DFT results

r2SCAN+rVV10 run on Pb2SbI in R-3m finished: total magnetic moment per atom = 0.00 μB per atom
PBEsol run on hexagonal chromium osmium gallium carbide Cr₄OsGaC₂ in P6̄m2, no. 187 finished: total magnetic moment per atom = 0.00 μB per atom
r2SCAN run on Mg3AuCd2 in Cmmm finished: total magnetic moment per atom = 0.00 μB per atom
r2SCAN run on triclinic intermetallic Mn₄Rh₃Ga₂ in P1̄, no. 2 finished: total magnetic moment per atom = 0.00 μB per atom
HSEsol run on CaZrGeO5 in P-1 finished: total magnetic moment per atom = 0.00 μB per atom
r2SCAN+rVV10 run on monoclinic ZnH₆C₅O₄ in P2/c, no. 13 finished: total magnetic moment per atom = 0.00 μB per atom
r2SCAN+rVV10 run on MgHgSe2 in I-42d finished: total magnetic moment per atom = 0.00 μB per atom
r2SCAN+U+rVV10 run on double perovskite Sr₂MgTeO₆ in I4/m, no. 87 finished: total magnetic moment per atom = 0.00 μB per atom
r2SCAN+rVV10 run on CrSn3Ge8Te12 in Cm finished: total magnetic moment per atom = 0.17 μB per atom
r2SCAN run on TbNbRu2 in P4/mmm (remark: 4f moments left out) finished: total magnetic moment per atom = 0.00 μB per atom
r2SCAN run on rhombohedral praseodymium zinc titanium fluoride PrZn₈Ti₇F₄₈ in R3̄, no. 148 (remark: 4f moments left out; the magnetic order is undecided) finished: total magnetic moment per atom = 0.02 μB per atom
r2SCAN+U run on tetragonal Mn₁₆O₃SF₂₄ in I4̄2m, no. 121 finished: total magnetic moment per atom = 0.00 μB per atom
r2SCAN+rVV10 run on orthorhombic ZnGaAsS in Pmm2, no. 25 finished: total magnetic moment per atom = 0.00 μB per atom
r2SCAN run on Pt15AlSi24 in P3m1 finished: total magnetic moment per atom = 0.00 μB per atom
r2SCAN run on Li2HfO3 in Cmmm finished: total magnetic moment per atom = 0.00 μB per atom
r2SCAN+rVV10 run on cubic caesium hexafluorobismuthate (CsBiF₆) in Fm3̄m, no. 225 finished: total magnetic moment per atom = 0.00 μB per atom
r2SCAN run on tetragonal scandium titanium nitride ScTi₄N₅ in I4/m, no. 87 finished: total magnetic moment per atom = 0.00 μB per atom
r2SCAN+rVV10 run on (H3O)4HfTaF12 in P-1 (remark: the magnetic order is undecided) finished: total magnetic moment per atom = 0.03 μB per atom
r2SCAN run on hexagonal intermetallic ErPtSn in P6̄2m, no. 189 (remark: 4f moments left out) finished: total magnetic moment per atom = 0.00 μB per atom
r2SCAN+rVV10 run on Na2Au3Bi5 in Cmc21 finished: total magnetic moment per atom = 0.00 μB per atom
r2SCAN run on cubic intermetallic CaScPd₂ in Fm3̄m, no. 225 finished: total magnetic moment per atom = 0.00 μB per atom
r2SCAN run on orthorhombic intermetallic Tb₂PtCu in Pmc2₁, no. 26 (remark: 4f moments left out) finished: total magnetic moment per atom = 0.00 μB per atom
r2SCAN run on TaNi5 in Cmmm finished: total magnetic moment per atom = 0.00 μB per atom
r2SCAN run on orthorhombic strontium diazide (Sr(N₃)₂) in Fddd, no. 70 finished: total magnetic moment per atom = 0.00 μB per atom
r2SCANh run on rhombohedral GaAlAsP in R3m, no. 160 finished: total magnetic moment per atom = 0.00 μB per atom
PBEsol run on cubic BaSrZrNbO₆ in F4̄3m, no. 216 finished: total magnetic moment per atom = 0.00 μB per atom
r2SCAN run on rhombohedral lutetium iridium silicide Lu₂Ir₃Si in R3̄m, no. 166 finished: total magnetic moment per atom = 0.00 μB per atom
PBEsol run on Y3In in P63/mmc finished: total magnetic moment per atom = 0.00 μB per atom
HSE06 run on rhombohedral gallium aluminum oxide GaAl₇O₁₂ in R3̄, no. 148 finished: total magnetic moment per atom = 0.00 μB per atom
r2SCAN run on Ti2SiC in P63/mmc finished: total magnetic moment per atom = 0.00 μB per atom
r2SCAN run on triclinic scandium hafnium tungsten nitride Sc₁₅HfW₁₆N₄₈ in P1, no. 1 finished: total magnetic moment per atom = 0.00 μB per atom
r2SCAN+U+rVV10 run on perovskite Mn₂CrSbO₆ finished: total magnetic moment per atom = 0.00 μB per atom